{"formula": "zinc-blende InP", "sg": "F-43m", "case": "P–vacancy complex (PIn–VIn), ground-state configuration in each charge state", "xc": "DD-r²SCAN", "lowest eigenvalue of the elastic dipole tensor in charge state -1, with the Fermi level at the VBM (positive for lattice expansion) [eV]": -18.4, "middle of the three eigenvalues of the elastic dipole P, charge state q = -1, Fermi level pinned at the VBM, P > 0 for expansion [eV]": -17.5, "elastic dipole tensor, max. principal value (q = -1, E_F at VBM, > 0 for expansion) [eV]": -13.7}
{"formula": "amorphous gallium zinc oxide with an atomic Ga:Zn ratio of 1:5", "case": "Zn atom (bonded to 4 O; 4.00 Å from the defect) at an O vacancy (charge 0; the missing O was bonded to 1 Ga and 3 Zn; nearest metals Zn at 1.3 Å, Zn at 1.6 Å, Zn at 1.8 Å, Ga at 2.3 Å and Zn at 3.3 Å)", "xc": "HSE06 on r²SCAN geometries", "remark": "such values missed their lab check; a learned potential made the glass", "C_Q(⁶⁷Zn) [MHz]": -27.4}
{"formula": "amorphous indium gallium oxide with an atomic In:Ga ratio of 3:1", "case": "O atom (bonded to 3 In; 2.57 Å from the defect) at interstitial H (charge -1; as H on metal; nearest metals In at 1.9 Å, In at 2.0 Å, Ga at 3.0 Å, In at 3.1 Å and In at 3.4 Å)", "xc": "LAK on r²SCAN geometries", "remark": "such values missed their lab check; a learned potential made the glass; usually not the lowest form at this charge; includes a lasting rearrangement of the glass", "¹⁷O quadrupole coupling constant (C_Q) [MHz]": 4.34}
{"formula": "NiSi", "sg": "Pnma", "case": "Cr on Si's site", "xc": "PBEsol + defect scattering theory", "remark": "not checked against measurements", "isotropic average of the dilute-limit defect resistivity per at.% [μΩ cm per at.%]": 17.8}
{"formula": "In at the Σ11 (332)[1-10] symmetric tilt grain boundary in bcc Mo", "case": "substituting on the most compressed Mo site, one solute atom per 0.93 nm²", "xc": "r2SCAN meta-GGA", "remark": "this method missed its lab check", "E_seg vs. substitutional solute in bulk Mo (E_seg < 0: segregation favored) [eV]": 0.34}
{"formula": "free-standing (011) slab of polar orthorhombic (Pca21) Hf₀.₅Zr₀.₅O₂ with 8 cation layers", "case": "polar axis ∥ c, alternating Hf/Zr planes, relaxed in-plane cell, as-cut areas, clean, +/− faces from as-cut P", "xc": "r²SCAN+rVV10", "remark": "not checked against measurements; the film left that phase as it relaxed, and what it became depends on the search", "average nearest-neighbour bond length in cation plane 1 starting from the polarisation's positive face [Å]": 2.108, "average nearest-neighbour bond length in cation plane 2 starting from the polarisation's positive face [Å]": 2.137, "average nearest-neighbour bond length in cation plane 3 starting from the polarisation's positive face [Å]": 2.122, "average nearest-neighbour bond length in cation plane 4 starting from the polarisation's positive face [Å]": 2.126, "average nearest-neighbour bond length in cation plane 5 starting from the polarisation's positive face [Å]": 2.126, "average nearest-neighbour bond length in cation plane 6 starting from the polarisation's positive face [Å]": 2.122}
{"formula": "otherwise H-covered Si(001)-2×1", "case": "reaction SiH2Cl2(g) → SiH2Cl* + Cl* (dissociative adsorption) at the two atoms of one dimer (bare Ge and bare Ge), 2.36 nm² cell", "xc": "r²SCAN+rVV10", "Si–Ge distance for the bond formed in the reaction, in the product [Å]": 2.37, "Cl–Ge distance for the bond formed in the reaction, in the product [Å]": 2.19}
{"formula": "amorphous SiO₂ with a surface OH density of 4.1 nm⁻²", "case": "O atom (in Cl2MoO; bonded to Mo) of the adsorbed product of the step O-H* + O-MoOCl3* → (O)2MoOCl2* + HCl (earlier: MoOCl4 binds at O-H and loses Cl as HCl), 0.69 nm⁻² coverage", "xc": "r²SCAN ΔSCF on r²SCAN+rVV10 geometries", "remark": "not checked against measurements; one small patch, and a learned potential made the glass; the surface is metastable, as it has a lower form; the product may have lower forms", "O 1s binding energy shift relative to O bonded to Mo in gas-phase MoOCl₄ [eV]": -1.00, "initial-state O 1s chemical shift referenced to Mo-bonded O in the free MoOCl₄ molecule [eV]": -0.40, "screening contribution to the O 1s binding energy shift with respect to O bound to Mo in gaseous MoOCl₄ [eV]": -0.60}
{"formula": "amorphous InGaZnO4 of low density (4.75 g/cm³)", "case": "O atom (of a hydroxyl; neighbours Zn at 2.08 Å (which has 4 O), In at 2.20 Å (5 O), In at 2.21 Å (6 O); H at 0.975 Å; 0.98 Å from the defect) at interstitial H (charge -1; as a hydroxyl; nearest metals In at 2.5 Å, Zn at 2.5 Å, In at 2.8 Å, Ga at 2.9 Å and In at 3.0 Å)", "xc": "r2SCAN meta-GGA", "remark": "not checked against measurements; a learned potential made the glass; metals trap two of the electrons, and in HSE06 such forms are almost never as stable as charge +1; without the cell's charged background, about 0.2 eV higher per unit of positive charge; with the core hole its sign may differ", "initial-state oxygen 1s core-electron binding energy minus its mean value in the film without defects [eV]": 0.91, "initial-state O 1s core-level shift (CLS) from the same atom's binding energy in the pristine structure [eV]": 0.81}
{"formula": "La in place of Ba at the 180° domain wall on (100) in tetragonal BaTiO3", "case": "with a and b clamped to SrTiO3, charge +1, defect at (0, 0, 0) of the non-polar parent's cell, one defect per 65 Å² of wall", "xc": "r²SCAN+rVV10", "shortest La bond length at the most stable site at the domain wall [Å]": 2.57, "Bader atomic charge of La in the minimum-energy configuration at the domain wall [e]": 2.18, "d_min(La) in the preferred domain [Å]": 2.57, "net atomic charge of La from Bader analysis, preferred domain [e]": 2.18}
{"formula": "amorphous oxide with a metal composition of In:Ga:Zn = 1:4:1", "case": "O atom (neighbours Ga at 1.85 Å (which has 4 O), Zn at 1.93 Å (3 O), Ga at 2.01 Å (4 O); 2.54 Å from the defect) at an O vacancy holding one H (charge 0; as H on metal; the missing O was bonded to 2 Ga and 1 Zn; nearest metals Ga at 1.8 Å, Ga at 2.0 Å, Zn at 2.1 Å, Ga at 2.9 Å and Ga at 3.6 Å)", "xc": "LAK on r²SCAN geometries", "remark": "not checked against measurements; a learned potential made the glass; it may ionize in a larger cell; this form is never the stable one in HSE06", "one-third of the trace of the ¹⁷O hyperfine tensor [MHz]": -109, "¹⁷O hyperfine principal value (smallest in magnitude) [MHz]": -103, "principal value of A(¹⁷O) with the second-largest magnitude [MHz]": -103, "largest-magnitude principal value of the ¹⁷O hyperfine tensor [MHz]": -121}
{"formula": "α-GeSe", "sg": "Pnma", "case": "Li substitutional on Ge (LiGe)", "xc": "DD-RSH-CAM + a hydrogenic model with r²SCAN's band mass", "remark": "this method missed its lab check", "acceptor ionization energy (0/−1) [eV]": 0.04, "(0/−1) thermodynamic transition level below the conduction band edge [eV]": 1.24}
{"formula": "gaseous Ir(NMe2)", "case": "name: (dimethylamido)iridium", "xc": "r²SCAN-D4//ωB97X-D3(BJ)", "remark": "not checked against measurements", "IE_v [eV]": 7.39, "E(neutral) − E(anion) with both at the neutral equilibrium geometry [eV]": 0.79, "adiabatic electron affinity [eV]": 0.89, "VDE (anion) [eV]": 1.04}
{"formula": "monoclinic ZrO2", "sg": "P21/c", "case": "Cu on Zr's site, charge +1, spin 1, about C1 symmetry, nucleus: O with 3 Zr at 2.08 to 2.19 Å and 1 O at 2.30 Å, 4.96 Å from the atom with the most spin", "xc": "PBEsol on HSE06 geometries", "remark": "a lower, rearranged state exists", "a_iso(¹⁷O) [MHz]": -16.0, "¹⁷O dipolar hyperfine coupling T (A∥ = a_iso + 2T) [MHz]": -20.6, "C_Q(¹⁷O) [MHz]": -3.72, "local spin population from Voronoi analysis [electrons]": 0.265}
{"formula": "bixbyite In2O3", "sg": "Ia-3", "case": "interstitial N, in its lowest form at each charge", "xc": "r2SCAN meta-GGA", "remark": "the supercell may bias an open shell's anisotropy; not checked against measurements", "lower bound over defect orientations of the formation energy change per unit tensile biaxial strain in the (001) plane, charge +1, Fermi level at VBM [meV/%]": -130, "upper bound over defect orientations of the formation energy change per unit tensile biaxial strain in the (001) plane, charge +1, Fermi level at VBM [meV/%]": -87, "strain derivative of the defect formation energy for uniaxial stress along [110] (tensile strain positive), charge state +1, E_F at the VBM, minimum over defect orientations [meV/%]": -87, "maximum strain derivative of the defect formation energy over orientations, uniaxial tension along [110], charge state +1, Fermi level at the VBM [meV/%]": -1}
{"formula": "gaseous BCl3(SMe2)", "case": "name: trichloro(dimethyl sulfide)boron", "xc": "ωB97X-D3(BJ)", "B(center)–Cl(ligand) distance [Å]": 1.823, "B-S internuclear distance [Å]": 1.988, "min ∠Cl-B-Cl [deg]": 113, "maximum Cl-B-Cl angle [deg]": 114, "minimum bond angle θ(Cl–B–S) [deg]": 103, "maximum Cl-B-S angle [deg]": 109}
{"formula": "Rh(211) with adsorbed C₂H₄", "xc": "RPBE//rev-vdW-DF2", "remark": "the same calculation in rev-vdW-DF2 missed its lab check", "chemisorption or physisorption energy (negative if bound) [eV]": -0.93, "energy of formation from CH₄(g) and H₂(g) [eV]": 1.50}
{"formula": "the gas-phase reaction RhCp(cod) → RhCp + cod", "case": "cod: 1,5-cyclooctadiene", "xc": "ωB97M(2)//PBE0-D3(BJ)", "remark": "not checked against measurements", "bond dissociation energy at 298 K (as an enthalpy) [kJ/mol]": 398.8}
{"formula": "Al₃Y", "sg": "P6₃/mmc", "case": "0.2 at% Al above stoichiometry", "xc": "r²SCAN + transition-state theory with r²SCAN vibrations", "remark": "this method missed its lab check on diffusion in compounds; a lower path may exist", "local Arrhenius slope −k_B ∂ln D/∂(1/T) at 300 °C for net-transport, non-tracer D of whole formula units within the basal plane [eV]": 3.66, "log10 of the mass-transport (not tracer) diffusion coefficient of whole formula units in cm²/s at 100 °C in the basal plane": -51.3, "log10 of the mass-transport (not tracer) diffusion coefficient of whole formula units in cm²/s at 300 °C in the basal plane": -34.0, "log10 of the mass-transport (not tracer) diffusion coefficient of whole formula units in cm²/s at 400 °C in the basal plane": -29.3, "D_0,⟂c(formula unit), net transport, not tracer [cm²/s]": 0.01, "ΔV* of the net-transport diffusivity of whole formula units (not tracer), in the basal plane [atomic volumes]": 1.23}
{"formula": "an adlayer of C2H4 on Ir(111)", "case": "1.03 nm² cell", "xc": "r²SCAN+rVV10//rev-vdW-DF2", "average E_ads at 6.8 adsorbates/nm², negative for exothermic adsorption [eV]": -1.27}
{"formula": "(0001) face of bare cobalt", "case": "ordered monolayer of the thiol C8H18S (R-SH → RS* + ½ H2, R = octyl), areal density 5.44 nm⁻², 2-molecule supercell", "xc": "BEEF-vdW on rev-vdW-DF2 geometries", "remark": "not checked against measurements; uncertain by about 0.2 μB", "coating-induced spin moment change of the ferromagnetic slab [μB per molecule]": -0.4}
{"formula": "H interstitial in amorphous In-Ga-Zn-O (In:Ga:Zn = 3:1:1)", "case": "-1 charge state, OH with O bonded to In×2 (2.20/2.24 Å), d(H···O) = 2.98 Å to the next O", "xc": "r2SCAN meta-GGA", "remark": "a learned potential made the glass; this method's wavenumbers just missed their lab check", "harmonic O–H stretch wavenumber [cm^-1]": 3700, "oxygen–hydrogen bond length [Å]": 0.970, "Bader charge on H [e]": 0.57}
{"formula": "gas-phase dissociative ionization e⁻ + BCl2(NHtBu) → BCl2⁺ + NHtBu + 2 e⁻", "xc": "PBE0-D3(BJ)//ωB97X-D3(BJ)", "remark": "not checked against measurements", "thermodynamic threshold energy at 0 K [eV]": 12.85}
{"formula": "(La, Si)-codoped Hf₀.₅Zr₀.₅O₂ in the antipolar Pbca structure (6.25% and 3.12% cation substitution, respectively, with compensating vacancies at 1.56% of O sites)", "case": "fully relaxed Zr₁₅Hf₁₄La₂SiO₆₃ supercell, one special quasi-random structure", "xc": "r2SCAN meta-GGA", "remark": "not checked against measurements", "calculated VBM–CBM gap (counting any defect levels) [eV]": 4.2}